| crystal | space group | system | method | remark | result |
|---|---|---|---|---|---|
| Ru4Al3Ge3 | Cmmm | - | DFT-LDA | - | DOS within ~0.4 eV of E_F 0.550 states/eV per atom |
| TiPd9Te2 | #123 | neutral Ti-on-Te antisite defect (TiTe), 24-atom cell, from the pure elements | optB88-vdW | doubtful: it includes the strain energy of another functional's geometry | formation energy E_f -1.83 eV |
| Au4AgCu2 | #55 | - | MS-PBEl | - | DOS within ~0.4 eV of E_F 0.316 states/eV per atom |
| BaZrN2 | I-42d | - | mBEEF | doubtful: it includes the strain energy of another functional's geometry | heat of formation -1.47 eV atom⁻¹ |
| CdSiPAs | #24 | - | PET-OMat-S+D3(BJ) (machine-learned potential) | - | VRH shear modulus G 35.72 GPa; modulus of elasticity (Hill average) 92.11 GPa; isotropic Poisson ratio (VRH) 0.289; longitudinal sound velocity v_l (polycrystalline) 5.124 km s⁻¹; S-wave velocity of the polycrystalline material 2.790 km s⁻¹; Debye temperature Θ_D from the average sound velocity 329.2 K |
| Ti5TaAl6 | #65 | - | mBEEF | - | DOS within ~0.4 eV of E_F 0.703 states/eV per atom |
| silver tricyanomethanide (AgC4N3) | #46 | Be substitutional on Ag, sublattice concentration 1/4 | rVV10 | - | computed widest DOS gap near the Fermi level E_F 2.074 eV; computed electronic gap between occupied and empty levels 0.244 eV |
| Ru5Ni2 | #166 | - | r²SCAN+SOC | - | DOS within ~0.2 eV of E_F 1.273 states/eV per atom |
| MnRuFeAl | #160 | neutral Fe-on-Mn antisite defect (FeMn), 32-atom cell, from the pure elements | DFT (PBEsol) | - | formation energy E_f 0.34 eV |
| Mn3Si (trimanganese silicide) | #59 | (001) surface plane, 12.7 Å film | PBEsol+DMFT | - | max. long-lived d moment (PM state) 2.575 Bohr magnetons; largest unscreened (instantaneous) d-shell local moment 3.008 Bohr magnetons |
| Ti3HfCN3 | #221 | neutral N-on-C antisite defect (NC), 32-atom cell, from the pure elements | DFT (PBEsol) | - | formation energy E_f -1.70 eV |
| WFe3 | Pm-3m | (111) surface, 6.2 Å film | DFT (PBEsol) | - | electron work function 5.29 eV |
| Ge3Sb2Se2Te4 | #8 | neutral Se-on-Sb antisite defect (SeSb) (site 2 of 2), 33-atom cell, from the pure elements | SG4 | doubtful: it includes the strain energy of another functional's geometry | formation energy E_f 0.99 eV |
| Ca3Rh8In | Cm | neutral Ca-on-Rh antisite (site 4 of 4), 36-atom cell | rev-vdW-DF2 | - | DOS within ~0.4 eV of E_F 0.970 states/eV per atom |
| AgCd2GaSe4 | #121 | (100) surface plane, 15.0 Å film | HSE06 hybrid DFT | - | surface energy 0.51 J/m^2 |
| Nb4N5 | #87 | - | DFT (PBEsol) | - | DOS within ~0.2 eV of E_F 0.208 states/eV per atom |
| Pt5Ni4Cu | P4/mmm | Ga substituting for Pt (site 1 of 3), 20% Ga | OFR2 | - | DOS within ~0.4 eV of E_F 0.978 states/eV per atom; near-E_F spin polarization -28.87 %; net spin magnetic moment per cell 2.903 Bohr magnetons; highest spin magnetic moment among all atomic sites 0.859 Bohr magnetons |
| Pt2GeSn | #59 | (001) surface plane, 13.7 Å film | optB88-vdW | - | DOS within ~0.2 eV of E_F 0.420 states/eV per atom |
| InPO4 (indium phosphate) | #82 | (100) surface plane, 7.8 Å film | MACE-MPA-0 (machine-learned potential) | - | surface energy 0.37 J/m^2 |
| Ba2Ag | I4/mmm | (100) surface, 12.2 Å film | DFT (PBEsol) | - | electron work function 2.72 eV |
| Cu2VS4 | - | P atom occupying a S lattice site (P_S) in a sheet, 1 in 16 | vdW-DF-cx | doubtful | electron work function 5.79 eV |
| NaNiO2 | Pmmn | - | PBEsol+DMFT | - | max. long-lived d moment (PM state) 0.985 Bohr magnetons; largest unscreened (instantaneous) d-shell local moment 1.326 Bohr magnetons |
| CoNi3Cu2 | #99 | (110) surface plane, 5.2 Å film | r²SCAN+rVV10 | - | highest spin magnetic moment among all atomic sites 2.095 Bohr magnetons |
| La6TaO12 | R-3 | neutral O vacancy (next to 4 La), 38-atom cell, from the pure elements | DFT (PBEsol) | - | formation energy E_f -0.11 eV |